Computed values

We ran PBEsol ΔSCF on r²SCAN+rVV10 geometries on a Se atom (bonded to 2 H, and to Hf of the surface) of intact adsorbed H2Se on hydroxyl-covered monoclinic HfO2(-111) with OH densities of 2.3 nm⁻² (terminal) and 2.3 nm⁻² (bridging) (adsorbed at an areal density of 0.76/nm²) (remark: not checked against measurements; at best metastable, as a reacted form is lower) and found that its Se 3d5/2 CLS relative to Se coordinated to 2 H in an isolated H2Se molecule is -0.99 eV. When a Se atom (in HSe; bonded to H, and to Ge of the surface) of reacted H2Se (split into HSe (on Ge) and H (on Ge)) on unpassivated germanium (100) in the p(2×2) tilted-dimer structure (adsorbed at an areal density of 0.78/nm²) is calculated with r²SCAN ΔSCF on r²SCAN+rVV10 geometries (remark: not checked against measurements; other products may be lower), the Se 3d5/2 CLS relative to Se coordinated to 2 H in an isolated H2Se molecule is -3.43 eV, the initial-state component of the Se 3d5/2 binding energy shift with respect to Se coordinated by 2 H atoms in gaseous H2Se is -0.39 eV and the final-state contribution to the Se 3d5/2 core-level shift relative to Se bonded to 2 H in gas-phase H2Se is -3.04 eV.